Q: What does r²SCAN give for Zr2RhCu (space group Fm-3m, no. 225)?
A: The incompressibility is 150 GPa.

Task: estimate the r²SCAN result for the (10-10) surface of Pd3Au2Bi (space group P-3m1) (remark: perhaps lowered by a distortion).
Answer: γ_surf 1.05 J/m²